Simulation summary

Task: estimate the HSE06-D3(BJ)//r2SCAN+rVV10 result for the reaction Si2H6(g) + H* → Si2H5* + H2(g) (exchange with a surface group; the molecule's Si atom gives one of its own H atoms to the leaving group, and takes the surface's) at a surface Si atom on (111)-oriented Si surface capped with H atoms (cell area 1.15 nm²) (remark: its k-points omit Γ, so the gap may be too wide).
Answer: computed gap of the thin slab with its surface states (before the step) 1.68 eV, highest occupied level of the slab (before the step, relative to vacuum) -5.24 eV, lowest unoccupied level of the slab (before the step, relative to vacuum) -3.56 eV, computed gap of the thin slab with its surface states (at the transition state) 1.68 eV, computed gap of the thin slab with its surface states (after the step, with any gaseous product gone) 1.68 eV and highest occupied level of the slab (after the step, with any gaseous product gone, relative to vacuum) -5.24 eV

Q: What does r2SCAN+rVV10 give for the etch step (*O)Si(OH)3 + HF(g) → *OH + SiF(OH)3(g) (HF breaking the last Si-O back bond; once the site has reacted with 2 H2O) on amorphous SiO₂ slab terminated with OH at an areal density of 4.1 nm⁻² (Si site with initial Si-O bond lengths of 1.61, 1.61, 1.63 and 1.65 Å, cleavage of the 1.63 Å bond, 1.45 nm² surface cell) (remark: one patch of a glass that a learned potential made; one site of one small amorphous model; the surface is metastable, as it has a lower form)?
A: The computed gap of the thin slab with its surface states (before the step) is 6.22 eV and the computed gap of the thin slab with its surface states (after the step, with any gaseous product gone) is 6.44 eV.